DFT results

Task: estimate the PBEsol on r2SCAN geometries result for Zn substituting for Ru in amorphous Ru$_{72}$B$_{28}$ (mean of the per-site values) (remark: the same calculation in r2SCAN missed its lab check; a learned potential made the glass; other atoms move most in some hops; some hops end in hardly any well; some hops differ from the host atom's; sites were chosen for an easy hop of the host's atom).
Answer: vacancy-hop activation energy relative to Ru self-diffusion (migration barrier difference minus binding energy) -0.65 eV

Task: estimate the PBEsol on r2SCAN geometries result for Au substituting for Ru in amorphous Ru$_{80}$P$_{20}$ (mean of the per-site values) (remark: the same calculation in r2SCAN missed its lab check; a learned potential made the glass; sites were chosen for an easy hop of the host's atom).
Answer: vacancy-hop activation energy relative to Ru self-diffusion (migration barrier difference minus binding energy) -0.77 eV

Task: estimate the RPBE on r2SCAN geometries result for Nb substituting for Ru in amorphous Ru$_{50}$Zr$_{50}$ (mean of the per-site values) (remark: the same calculation in r2SCAN missed its lab check; a learned potential made the glass; some hops differ from the host atom's; sites were chosen for an easy hop of the host's atom).
Answer: vacancy-hop activation energy relative to Ru self-diffusion (migration barrier difference minus binding energy) 0.55 eV